Calculated properties

Mo10Si5P (space group C2) | GGA-PBEsol | density of states within about 0.4 eV of the Fermi energy: 0.710 states/eV per atom
ScTeS2 (space group P21/m) | r2SCAN+rVV10 (remark: doubtful) | density of states within about 0.4 eV of the Fermi energy: 0.184 states/eV per atom
Sc-Zn-In compound Sc2Zn3In3 (space group Pmmm) | optB88-vdW | density of states within about 0.4 eV of the Fermi energy: 0.490 states/eV per atom
Mo2Ru3Ni3 (space group P-6m2), Pt substituting for Ru, 1 in 9 | r²SCAN | density of states within about 0.4 eV of the Fermi energy: 0.786 states/eV per atom
Hf-Pt-Pd compound HfPt3Pd4 (space group C2/m), Mn substitutional on Hf, substitution level 1/4 | r²SCAN | density of states within about 0.4 eV of the Fermi energy: 0.857 states/eV per atom | spin polarization P close to the Fermi level: -0.74 % | net spin magnetic moment per cell: 5.546 Bohr magnetons | maximum site-projected spin moment: 4.271 Bohr magnetons
ordered Sc2Te0.75Se0.25 (space group Amm2) | GGA-PBEsol | density of states within about 0.4 eV of the Fermi energy: 0.886 states/eV per atom | mixing enthalpy with respect to I4/mmm Sc2Te and I4/mmm Sc2Se: 14.39 meV atom⁻¹
Ti-Ir-Cu compound TiIr2Cu (space group P4/mmm), Ni substitutional on Cu, substitution level 1/8 | HISS | density of states within about 0.4 eV of the Fermi energy: 0.577 states/eV per atom
SrRh2O6 (space group P-31m), Ni substituting for Rh, 1 in 6 | GGA-PBEsol | density of states within about 0.4 eV of the Fermi energy: 0.689 states/eV per atom | spin polarization P close to the Fermi level: -3.91 % | net spin magnetic moment per cell: 3.196 Bohr magnetons | maximum site-projected spin moment: 0.449 Bohr magnetons